Calculated properties

## θ-Al2O3 [C2/m], Al vacancy, charge -1, spin 1, on the Al site with 4 O at a mean 1.77 Å, about C2h symmetry, nucleus: Al with 4 O at 1.75 to 1.80 Å, 4.33 Å from the atom with the most spin, mean of 4 alike
DD-PBE0 on HSE06 geometries results
e²qQ/h of ²⁷Al: 5.63 MHz
net spin within the atom's Voronoi cell: 0.000 electrons

## AlN, Al-on-N antisite, charge -1, spin 1/2, about Cs symmetry, nucleus: Al with 4 Al at 2.25 to 2.27 Å, part of the defect and with the most spin
r2SCAN on HSE06 geometries results
e²qQ/h of ²⁷Al: 23.5 MHz
net spin within the atom's Voronoi cell: 0.387 electrons